Simulation summary

Q: What does r²SCAN give for Cd<sub>6</sub>SSe<sub>4</sub>Te [P3m1]?
A: The mean atomic volume is 23 Å³/atom.

Q: What does GGA-PBEsol give for WCoFe6 [Fmmm] (remark: doubtful)?
A: The mean atomic volume is 11 Å³/atom.